Calculated properties

We ran G0W0@ωB97X-D3(BJ)//ωB97X-D3(BJ) on gaseous SnMe2Br2 (name: dibromodimethyltin) and found that its binding energy of occupied level 1 (counted from the highest, with levels of like energy grouped) is 10.3 eV.
When gaseous OPh (name: phenoxyl radical) is calculated with G0W0@ωB97X-D3(BJ)//ωB97X-D3(BJ) (remark: not checked against measurements), the binding energy of occupied level 1 (counted from the highest, with levels of like energy grouped) is 8.8 eV, the binding energy of occupied level 2 (counted from the highest, with levels of like energy grouped) is 9.8 eV, the binding energy of occupied level 3 (counted from the highest, with levels of like energy grouped) is 10.0 eV, the binding energy of occupied level 4 (counted from the highest, with levels of like energy grouped) is 10.2 eV, the binding energy of occupied level 5 (counted from the highest, with levels of like energy grouped) is 10.4 eV and the binding energy of occupied level 6 (counted from the highest, with levels of like energy grouped) is 11.4 eV.